First-principles data

Ru4SeCl9Br2 (space group P1), middle dopant pair; rev-vdW-DF2 (remark: doubtful: it includes the strain energy of another functional's geometry); pair interaction energy E_int (negative values indicate attraction): -0.036 eV
In8P2SnAs5 (space group P2), large pair separation; DFT-LDA (remark: doubtful: it includes the strain energy of another functional's geometry); pair interaction energy E_int (negative values indicate attraction): 0.100 eV